* CuAl2 (copper dialuminide) in I4/mcm, #140, v_Cu-C_i associate: r²SCAN + defect scattering theory (remark: not checked against measurements) residual resistivity in the dilute limit (averaged over directions) 12.3 μΩ cm per at.%, residual resistivity in the dilute limit (along a) 12.3 μΩ cm per at.%, residual resistivity in the dilute limit (along c) 12.4 μΩ cm per at.%
* monoclinic zirconium(IV) oxide in P21/c, #14, O_i-Ti_Zr associate, charge -1, spin 1/2, about C1 symmetry, nucleus: Ti with 7 O at 1.84 to 2.61 Å, part of the defect, 3.64 Å from the atom with the most spin: PBEsol on HSE06 geometries (remark: this charge is never the stable one) net spin on the atom (in its Voronoi cell) -0.001 electrons
* TiN(001)/m-HfO2(010)/TiN(001) stack, O atom (bonded to 3 Hf at 2.10 to 2.45 Å and 1 La at 2.29 Å; bonded to the added La; 3.2 Å into the monoclinic HfO2(010) from the electrode's outer plane) at La on Ti's site (1.0 Å outside the electrode's outer plane) in a stack: LAK ΔSCF on r²SCAN geometries (remark: atoms' shifts narrowly missed their lab check; one small model of the interface; the stack has a lower, rebuilt form; includes a wider rearrangement of the stack) core-level O 1s binding-energy shift (relative to the same atom without the defect) 0.42 eV
* hydroxylated α-Al2O3(0001), with 15.3 bridging OH per nm², reaction O-H* + InEt3 → O-InEt2* + C2H6 (first ligand exchange), calculated in a cell of 1.37 square nanometers: r²SCAN+rVV10 H-C distance at the transition state (a bond that the reaction forms) 1.33 Å, In-O distance at the transition state (a bond that the reaction forms) 3.03 Å, O-H distance at the transition state (a bond that the reaction breaks) 1.35 Å, In-C distance at the transition state (a bond that the reaction breaks) 2.48 Å, lower bound on the transition state's imaginary frequency 1112 cm-1
* a single Ta adatom on Hf(0001): GGA-PBEsol distance to the nearest Hf atom (at its lowest site) 2.63 Å, height above the clean surface's outermost atom (at its lowest site) 1.90 Å, magnitude of its Hirshfeld spin moment (at its lowest site) 1.17 μB
* gas-phase abstraction Rh(EtCp)(CO)2 + F → Rh(cyclo[C(CHCH3)CHCHCHCH])(CO)2 + HF: collision theory for hard spheres 5 Å across (remark: not checked against measurements; no saddle was found, and the real rate may be far lower) log10 of an upper bound on the rate constant in cm³ molecule⁻¹ s⁻¹ (100 °C, high-pressure limit) -9.3, log10 of an upper bound on the rate constant in cm³ molecule⁻¹ s⁻¹ (200 °C, high-pressure limit) -9.2, log10 of an upper bound on the rate constant in cm³ molecule⁻¹ s⁻¹ (300 °C, high-pressure limit) -9.2, log10 of an upper bound on the rate constant in cm³ molecule⁻¹ s⁻¹ (400 °C, high-pressure limit) -9.2
* rutile germanium(IV) oxide in P42/mnm, #136, Ru_Ge, charge +1, spin 3/2, about D2h symmetry, nucleus: O with 2 Ge at 1.89 Å and 1 Ru at 1.94 Å, 1.94 Å from the atom with the most spin, mean of 2 alike: r²SCAN on HSE06 geometries quadrupole coupling eQVzz/h of ¹⁷O 6.96 MHz, net spin on the atom (in its Voronoi cell) 0.095 electrons
* amorphous mixed oxide of indium, gallium and zinc in the atomic proportions 1:4:1, O atom (bonded to 3 Ga; 2.73 Å from the defect) at interstitial H (charge -1; as a hydroxyl; nearest metals Ga at 2.4 Å, Ga at 2.4 Å, Ga at 2.5 Å, In at 2.6 Å and Ga at 2.8 Å): LAK on r²SCAN geometries (remark: such values missed their lab check; a learned potential made the glass; metals trap two of the electrons, and in HSE06 such forms are almost never as stable as charge +1; includes a lasting rearrangement of the glass) quadrupole coupling C_Q of ¹⁷O 4.55 MHz
* LaF3(0001), reaction La* + PEt3(g) → La(PEt3)* at a top La atom (originally bonded to 9 F), simulation cell with a 1.33 nm² cross-section parallel to the surface: RPBE//r²SCAN+rVV10 (remark: not checked against measurements) reaction energy of the ligand's uptake 0.10 eV
* gas-phase reaction Al(CH3CH(CH3)O)(CH3)2 + Si(OH)2(OSiH3)2 → Al(OSi(OH)(OSiH3)2)(CH3)2 + CH3CH(CH3)OH, second reactant: a molecular model of a geminal silanol; surface modeled: silica: PBE0-D3(BJ)//ωB97X-D3(BJ) (remark: not checked against measurements; the pair has a much lower bound form, so the molecule may stay on the site instead; the new group bends back onto the metal, which a surface may not allow) reaction enthalpy at 298 K -41.5 kJ/mol
* rock-salt magnesium monoxide, Ga_Mg-Ga_Mg associate, charge -1, spin 1/2, about C2h symmetry, nucleus: Ga with 5 O at 2.13 to 2.44 Å, part of the defect and with the most spin, mean of 2 alike: HSE (remark: this charge is never the stable one) quadrupole coupling eQVzz/h of ⁶⁹Ga 7.70 MHz, field-gradient asymmetry η 0.64, net spin on the atom (in its Voronoi cell) 0.259 electrons, net s spin on the atom (in its PAW sphere) 0.256 electrons, net p spin on the atom (in its PAW sphere) 0.011 electrons, net d spin on the atom (in its PAW sphere) -0.002 electrons
* N on O's site near the interface of SiO2 on the polar faces of Al0.25Ga0.75N, 1.3 Å into the amorphous SiO2 from interface 1, the metal face, (0001), of Al0.25Ga0.75N against SiO2, at a site bonded to 1 Ga + 2 Si: TASK (remark: one site in one model; shallow levels aren't counted) stable charge with the Fermi level at the VBM of Al0.25Ga0.75N 0.00 e, stable charge with the Fermi level at the CBM of Al0.25Ga0.75N -1 e